layered hexagonal AlN doped with 66.7 cat% Ga, held flat, stress-free, one quasi-random Ga32Al16N48 cell by r2SCAN+rVV10 -> lattice parameter a 3.297 Å, unit-cell dimension along the c axis 4.515 Å
rutile-structured TiO$_2$ with 2 gallium substituted for titanium and 1 missing oxygen atom per 16 formula units, lowest arrangement found, stress-free, space group Cm, the ideal rutile cell's axes a ≤ b by r2SCAN+rVV10 (remark: not checked against measurements) -> lattice parameter a 4.583 Å, b-axis lattice constant 4.583 Å, length of lattice vector c 2.958 Å, V per formula unit 31.06 Å3, greatest deviation of any interaxial angle from 90° 0.9 deg